Within r2SCAN-L, Al8N2P4SbAs [Amm2] (remark: doubtful: it includes the strain energy of another functional's geometry) is found to have an enthalpy of mixing ΔH_mix from the Pmm2 end members Al4NP2As and Al4NP2Sb of 5.752 meV atom⁻¹.